Calculations on Al8Cu2Ag3Ni (Pm, #6) with LDA yield an electronic DOS in a window of about ±0.4 eV centered on the Fermi energy of 0.345 states/eV per atom.
Calculations on Al2AsSb (Cm, #8) with rev-vdW-DF2 yield an electronic DOS in a window of about ±0.4 eV centered on the Fermi energy of 0.327 states/eV per atom.
With r2SCAN, we obtain for W5Al2C3 (R-3m) (remark: doubtful: the cell's symmetry or starting geometry may have kept it from a lower structure) an electronic DOS in a window of about ±0.4 eV centered on the Fermi energy of 0.626 states/eV per atom.
With r²SCAN+rVV10, we obtain for WSnS4 (Cm) an electronic DOS in a window of about ±0.4 eV centered on the Fermi energy of 0.295 states/eV per atom.
Calculations on NbTa11Hf4C12 (R3m, #160) with r²SCAN+SOC yield an electronic DOS in a window of about ±0.4 eV centered on the Fermi energy of 0.369 states/eV per atom.
Calculations on neutral interstitial nitrogen in RhMgSi2 (Cmcm, #63) (32-atom cell) with r²SCAN+SOC yield an electronic DOS in a window of about ±0.4 eV centered on the Fermi energy of 0.243 states/eV per atom.
With r²SCAN+D3(BJ), we obtain for Mo substituting for W (site 1 of 3) in TaW3Se7Te (P3m1) (16.7% Mo) (remark: doubtful: the cells may be in different spin or electronic states, so their differences needn't come from the stated change) an electronic DOS in a window of about ±0.4 eV centered on the Fermi energy of 0.191 states/eV per atom.
Calculations on MgCu4In (F-43m) with HSEsol yield an electronic DOS in a window of about ±0.4 eV centered on the Fermi energy of 0.331 states/eV per atom.
With r2SCAN, we obtain for Ga substituting for Si in Y2RuFeSi2 (P-4m2) (1 in 8) an electronic DOS in a window of about ±0.4 eV centered on the Fermi energy of 0.700 states/eV per atom.
With PBEsol, we obtain for platinum-site copper (10-fold site) in Pt7ZrGe2 (Fmmm, #69) (1 in 21) an electronic DOS in a window of about ±0.4 eV centered on the Fermi energy of 0.303 states/eV per atom.
With r2SCAN, we obtain for a neutral indium vacancy defect in In3RuBa (Pm-3m, #221) (40-atom cell) an electronic DOS in a window of about ±0.4 eV centered on the Fermi energy of 0.561 states/eV per atom.
With HISS, we obtain for a neutral aluminum-on-niobium antisite defect (site 2 of 2) in AlRu6Nb2Ti3 (Pmm2, #25) (24-atom cell) an electronic DOS in a window of about ±0.4 eV centered on the Fermi energy of 0.106 states/eV per atom.